Calculated properties

Mn3GeO8 [C2/m, No. 12] | HSE06 | net magnetic moment μ 0.00 μB/atom
Zn2AsN3 [Imm2, No. 44] | r2SCAN | net magnetic moment μ 0.00 μB/atom
Ni10Si2AsO16 [R-3m] | r2SCAN (remark: the magnetic order is undecided) | net magnetic moment μ 0.26 μB/atom
HgCaSrGe [P4/nmm, No. 129] | r2SCANh | net magnetic moment μ 0.00 μB/atom
Al2Cr3Ge4 [I4/mmm, No. 139] | r2SCAN | net magnetic moment μ 0.00 μB/atom
SnZr2Ba4TeO12 [R3, No. 146] | r2SCAN | net magnetic moment μ 0.00 μB/atom
Ta3TmB8 [P6/mmm, No. 191] | r2SCAN (remark: 4f moments left out) | net magnetic moment μ 0.00 μB/atom
V3Nb3O8 [P2/m, No. 10] | r2SCAN+U | net magnetic moment μ 0.00 μB/atom
Ti3Ca2O8 [C2/m, No. 12] | r2SCAN+rVV10 | net magnetic moment μ 0.00 μB/atom
ordered Ge0.75Si0.25S2 [P-42m, No. 111] | r2SCAN+rVV10 | net magnetic moment μ 0.00 μB/atom
Pd2Fe3SiSe12 [C2/c, No. 15] | r2SCAN | net magnetic moment μ 0.00 μB/atom
AlMgLiF6 [P42nm, No. 102] | r2SCAN | net magnetic moment μ 0.00 μB/atom
MoSi2 [P63/mmc, No. 194] | r2SCAN+D4 | net magnetic moment μ 0.00 μB/atom
TiZr2B6 [Pbam, No. 55] | r2SCAN | net magnetic moment μ 0.00 μB/atom
Hf8Ga4Zn3N8S2Cl4 [P-3, No. 147] | r2SCAN+rVV10 | net magnetic moment μ 0.00 μB/atom
Cu2Ga4Te7 [C2] | HSE06 | net magnetic moment μ 0.00 μB/atom
GaMgB6 [Cmce, No. 64] | r2SCAN+rVV10 | net magnetic moment μ 0.00 μB/atom
Nd4SbTe3 [Pm-3m] | r2SCAN+rVV10 (remark: 4f moments left out) | net magnetic moment μ 0.00 μB/atom
BeP2 [C2221, No. 20] | r2SCAN | net magnetic moment μ 0.00 μB/atom
Cu5Rb3O4 [P21/c, No. 14] | r2SCAN+U | net magnetic moment μ 0.00 μB/atom
NbCuO3 [R3c, No. 161] | r2SCAN | net magnetic moment μ 0.00 μB/atom
SnInBa4Sb2O12 [R-3m, No. 166] | PBEsol | net magnetic moment μ 0.00 μB/atom
Bi2Ag4O5 [Pnna, No. 52] | r2SCAN+rVV10 | net magnetic moment μ 0.00 μB/atom
HgTi5B8 [Pmmm, No. 47] | r2SCAN | net magnetic moment μ 0.00 μB/atom